Crystal; Space group; Case; Functional; HSE06 electron effective mass along the lightest direction [m_e]; Largest principal electron effective mass (HSE06) [m_e]; Assured conduction-band density of states effective mass at the HSE06 level [m_e]; HSE06 conduction-band complexity factor; Assured HSE06 conduction-band complexity factor; Smallest HSE06-calculated vertical energy difference between the electron band and the next band near the CB edge [eV]
InGeSe; R-3m; carriers: both; hybrid DFT (HSE06); 0.08; 0.08; 0.08; 0.9; 0.9; 0.87
PbLa10S16; P-4; carriers: electrons; hybrid DFT (HSE06); 0.80; 0.97; 0.76; 0.9; 0.9; 0.21
orthorhombic mercury zinc beryllium telluride HgZnBe2Te4; Pmm2, No. 25; carriers: both; hybrid DFT (HSE06); 0.23; 0.23; 0.17; 1; 0.9; 0.37
cubic K2NbSbO6; Fm-3m, No. 225; carriers: electrons; hybrid DFT (HSE06); 0.35; 0.35; 0.71; 2.9; 2.9; 0.66
Bi2TiO5; Cmc21; carriers: electrons; hybrid DFT (HSE06); 0.49; 0.78; 0.53; 0.9; 0.9; 0.63
hexagonal SiP; P-62c, No. 190; carriers: electrons; hybrid DFT (HSE06); 0.28; 19.25; 3.07; 20.1; 20.1; 0.00
Cd2TeS; P-4m2; carriers: both; hybrid DFT (HSE06); 0.13; 0.13; 0.12; 0.9; 0.9; 1.34
rhombohedral InGe3Te; R-3m, No. 166; carriers: both; hybrid DFT (HSE06); 0.07; 1.04; 0.13; 1.5; 1.5; 0.33